First-principles data

bare cubic TaN(100), distorted, surface Ta atom (bonded to 5 N, and to O of the adsorbate; 0.7 Å below the adsorbate-free surface's top heavy atom; one of 2 alike) beside intact adsorbed hexafluoroacetylacetone (enol), coverage 0.65 per nm²; RPBE ΔSCF on r2SCAN+rVV10 geometries (remark: its lab check passed, but had no case like this; the thin slab distorts; the surface is metastable, as it has a lower form; the slab is probably too thin, so it may be 0.4 eV off); XPS chemical shift of Ta 4f7/2 from the substrate component 0.01 eV